- slab model of the orthorhombic Pca21 ZrO2 (001) surface (free-standing, 5 cation layers), polar along c, both faces bare and identified by their as-cleaved polarity: one-shot HSE06 on r2SCAN+rVV10 orbitals and geometries (remark: not checked against measurements; the film left that phase as it relaxed, and what it became depends on the search) slab energy in excess of the bulk crystal divided by the total area of both surfaces 1.658 J m-2, energy with respect to the bulk monoclinic (P21/c) phase 614.9 meV per cation
- slab model of the orthorhombic Pca21 HfO2 (111) surface (free-standing, 5 cation layers), polar axis: c, adsorbates: none: LDA on r2SCAN+rVV10 geometries (remark: not checked against measurements; includes the effect of the field from its faces' net charge) slab energy in excess of the bulk crystal divided by the total area of both surfaces 1.669 J m-2, energy with respect to the bulk monoclinic (P21/c) phase 516.4 meV per cation